NbPd2Au2 (C2/m)
functional: DFT (r2SCAN)
mean Bader charge (Nb): 1.57 e
mean Bader charge (Pd): -0.30 e
mean Bader charge (Au): -0.49 e

Y10Mg3Ru (P6_3/mmc)
functional: DFT (r2SCAN)
mean Bader charge (Y): 0.75 e
mean Bader charge (Ru): -3.28 e

VW6Cr (Cmmm)
functional: DFT (r2SCAN)
mean Bader charge (V): 0.85 e
mean Bader charge (W): -0.20 e
mean Bader charge (Cr): 0.35 e

In(OH)3 (R-3)
functional: DFT (r2SCAN)
mean Bader charge (In): 2.03 e
mean Bader charge (O): -1.29 e
mean Bader charge (H): 0.61 e

FeAl5 (I4/mcm)
functional: DFT (r2SCAN)
mean Bader charge (Fe): -4.23 e
mean Bader charge (Al): 0.85 e

Y2PtAuAl4 (Amm2)
functional: DFT (r2SCAN)
mean Bader charge (Y): 1.64 e
mean Bader charge (Pt): -3.91 e
mean Bader charge (Au): -3.39 e
mean Bader charge (Al): 1.01 e

Zr3Ni8Ga (R3m)
functional: DFT (r2SCAN)
mean Bader charge (Zr): 1.53 e
mean Bader charge (Ni): -0.57 e
mean Bader charge (Ga): -0.03 e

CH4LiO3P (P2_1/c)
functional: r2SCAN+rVV10
mean Bader charge (Li): 0.90 e
mean Bader charge (H): 0.21 e
mean Bader charge (C): -0.77 e
mean Bader charge (P): 3.68 e
mean Bader charge (O): -1.56 e

K2SrUTe4 (P2/m)
functional: r2SCAN+rVV10
mean Bader charge (K): 0.80 e
mean Bader charge (Sr): 1.47 e
mean Bader charge (U): 1.83 e
mean Bader charge (Te): -1.22 e

NbNiAl (Imma)
functional: DFT (r2SCAN)
mean Bader charge (Nb): 0.68 e
mean Bader charge (Ni): -1.68 e
mean Bader charge (Al): 1.00 e

IrCuIn2 (Amm2)
functional: DFT (r2SCAN)
mean Bader charge (Ir): -1.03 e
mean Bader charge (Cu): -0.20 e
mean Bader charge (In): 0.62 e

Ba4SrAu3 (Cc)
functional: DFT (r2SCAN)
mean Bader charge (Ba): 1.06 e
mean Bader charge (Sr): 0.93 e
mean Bader charge (Au): -1.72 e

CsHgF6 (C2/m)
functional: DFT (r2SCAN)
mean Bader charge (Cs): 0.96 e
mean Bader charge (Hg): 2.05 e
mean Bader charge (F): -0.50 e

C12H10BrNO (P-1)
functional: r2SCAN+rVV10
mean Bader charge (C): 0.15 e
mean Bader charge (H): 0.09 e
mean Bader charge (O): -1.19 e
mean Bader charge (N): -1.31 e
mean Bader charge (Br): -0.17 e

ScFe4B (P6/mmm)
functional: DFT (r2SCAN)
mean Bader charge (Sc): 1.59 e
mean Bader charge (Fe): -0.19 e
mean Bader charge (B): -0.82 e

La2Zn4SnGe3 (P-4m2)
functional: DFT (r2SCAN)
mean Bader charge (La): 1.52 e
mean Bader charge (Zn): -0.02 e
mean Bader charge (Sn): -0.45 e
mean Bader charge (Ge): -0.84 e